Computed values

According to DFT (PBEsol), LaZn₃Si₂ [No. 191] (remark: doubtful) has a density of states within about 0.2 eV of the Fermi level of 0.456 states/eV per atom.
At the DFT (r2SCAN) level, Sr₂RuO₂S₂ [No. 44] (uniaxial strain ε = +1.5% along [001]) shows a density of states within about 0.2 eV of the Fermi level of 0.413 states/eV per atom.
At the DFT (LDA) level, HfZr₂Nb₂N₅ [No. 107] (P = 10 GPa) shows a density of states within about 0.2 eV of the Fermi level of 0.330 states/eV per atom.
At the DFT (r2SCAN) level, CuO [No. 131] (under biaxial strain of +1.6% in the (001) plane) shows a density of states within about 0.2 eV of the Fermi level of 0.530 states/eV per atom, a mean Fermi velocity of 3.109 10⁵ m/s, an energy relative to the unstrained cell of 3.139 meV/atom and a mean in-plane stress, positive in tension of 3.156 GPa.